DFT results

[HSE06] interstitial O near the interface of orthorhombic Hf0.5Zr0.5O2(100) on amorphous Al2O3, 4.1 Å into the amorphous Al2O3 from interface 1, bonded to 3 Al at charge 0, bonded to 3 Al at charge -2 (remark: one site in one model; a metastable level; its depth differs with its charge; this method missed its lab check): defect charge transition energy (-1/-2) above the valence band edge of orthorhombic Hf0.5Zr0.5O2 = 1.70 eV, ε(-1/-2) below the CBM of orthorhombic Hf0.5Zr0.5O2 = 3.87 eV, (-1/-2) charge transition level above the a-Al2O3 VBM = 1.21 eV, EC − Et (-1/-2, a-Al2O3) = 4.22 eV
[TASK] an O vacancy with added 2 H near the interface of orthorhombic Hf0.5Zr0.5O2(100) on amorphous SiO2, 3.0 Å into the orthorhombic Hf0.5Zr0.5O2 from interface 1 (remark: one site in one model; the same calculation in HSE06 missed its lab check): defect charge transition energy (+2/0) above the valence band edge of orthorhombic Hf0.5Zr0.5O2 = 2.99 eV, defect charge transition energy (0/-1) above the valence band edge of orthorhombic Hf0.5Zr0.5O2 = 4.80 eV, defect charge transition energy (-1/-2) above the valence band edge of orthorhombic Hf0.5Zr0.5O2 = 4.81 eV